Task: estimate the r²SCAN+rVV10 result for the reaction O-H* + TaCl5 → O-TaCl4* + HCl at a full inhibitor layer of (dimethylamino)trimethylsilane (bound by SiMe3(NMe2) + H* → SiC3H9* + C2H7N; 0.7 per nm²) on methylated a-SiO2 slab modeling SiOCH, bearing 2.8 Si-CH3 groups and 1.4 OH groups per nm² (slab cell with a surface area of 1.45 nm²) (remark: one patch of a glass that a learned potential made; the slab may have a lower form).
Answer: reacting H-Cl distance at the transition state 1.42 Å, reacting Ta-O distance at the transition state 2.04 Å, reacting O-H distance at the transition state 1.42 Å and reacting Ta-Cl distance at the transition state 2.67 Å